Computed values

Task: estimate the HSE06-D3(BJ) on r2SCAN+rVV10 geometries result for a free-standing h-BN monolayer with one HCl molecule on it and a four-atom pore (one N and its three neighbours removed) whose 6 edge atoms are replaced by O (remark: r2SCAN+rVV10 missed its lab check on the few such cases measured).
Answer: physisorption energy E_phys (negative if exothermic) -0.360 eV

Q: What does RPBE-D3//r2SCAN+rVV10 give for AlCl3 adsorbed on amorphous Ta2O5 with 4.7 OH per nm² (coverage 0.79 per nm², intact) (remark: not checked against measurements; partly dissociated, with a bond stretched by over 18%; one small patch, and a learned potential made the glass; the surface is metastable, as it has a lower form)?
A: The adsorption energy referenced to half a gas-phase Al2Cl6 molecule is -1.47 eV.